{"formula": "clean (100) surface of Si0.5Ge0.5 with p(2×2) ordering of buckled dimers", "case": "SiCl4 adsorbed, 1.22 nm² of surface per supercell", "xc": "rev-vdW-DF2//r2SCAN+rVV10", "remark": "not checked against measurements; one random arrangement of the alloy", "molecular adsorption energy (negative if bound) [eV]": -0.42}